Simulation summary

Formula & Symmetry & Case & Functional & Remark & Result \\
\hline
HfNbIn & I4mm & - & PET-OMat-S (machine-learned potential) & without LO-TO splitting & highest-frequency Γ mode without LO–TO splitting 175 cm^-1 \\
LiClF2 & C2/m & - & PET-MAD-S 1.6+D3(BJ) (machine-learned potential) & - & lowest ω_opt(Γ) (< 0 if imaginary) 124.1 cm^-1 \\
ScPd2Cu & P4/mmm & - & rVV10 & - & electronic density of states near the Fermi level (within about 0.2 eV) 0.403 states/eV per atom; mean magnitude of the group velocity on the Fermi surface 2.549 10⁵ m/s \\
Sc2PtAg & P4/mmm & fixed Sc2NiAg cell & SOGGA & - & electronic density of states near the Fermi level (within about 0.2 eV) 0.743 states/eV per atom; mean magnitude of the group velocity on the Fermi surface 4.792 10⁵ m/s \\
K2RhO2F & P-3m1 & - & HSE06 & - & mean atomic volume 14 Å³ per atom \\
Y3Ru2Au & P4/mmm & - & r2SCAN & - & length of lattice vector a 3.438 Å; lattice constant c 10.50 Å; density ρ 8.909 g/cm^3; mean distance to the closest neighbouring atom 2.954 Å; shortest Y nearest-neighbour distance 2.911 Å; d_max from Y to its first coordination shell 3.438 Å \\
MgZrZn2 & Amm2 & - & PBEsol & without LO-TO splitting & highest-frequency Γ mode without LO–TO splitting 252 cm^-1 \\
Mg2PbSiP4 & I-4 & - & PET-OMat-S (machine-learned potential) & - & stiffness matrix element C44 40.95 GPa; Poisson's ratio from the Hill-averaged bulk and shear moduli 0.289; polycrystalline longitudinal elastic wave velocity vl 5.235 km s⁻¹; vt (polycrystal) 2.850 km s⁻¹; elastic-constant Debye temperature TD 328.0 K \\
La2CoSn & R3m & (11-20) in-plane biaxial strain of +1.6%, no out-of-plane cell relaxation & PBEsol & - & electronic density of states near the Fermi level (within about 0.2 eV) 0.922 states/eV per atom; mean magnitude of the group velocity on the Fermi surface 2.365 10⁵ m/s; E_strain 4.097 meV per atom; average in-plane normal stress (+ tensile, − compressive) 1.568 GPa \\
BaVSbO6 & P312 & - & evGW0@PBEsol & - & calculated Eg (direct) 3.966 eV \\
Hf3MoN4 & Pmm2 & - & PBEsol & - & calculated bandgap 0.0 eV \\
Ta2CoNi3 & R-3m & - & HSE06 & - & lowest ω_opt(Γ) (< 0 if imaginary) 69.59 cm^-1 \\